Simulation summary

Calculations on the (110) surface of TiW2Mn in F-43m (4.3 Å film) with PBEsol+DMFT yield a largest lasting moment of a d shell in the paramagnet of 0.594 μB, a largest instantaneous moment of a d shell of 2.127 μB and a mass enhancement of the quasiparticles of 1.302.
Calculations on tetragonal zirconium nickel phosphide (ZrNi2P2) in I4/mmm, tetragonal with PBEsol+DMFT yield a largest lasting moment of a d shell in the paramagnet of 0.031 μB and a largest instantaneous moment of a d shell of 0.951 μB.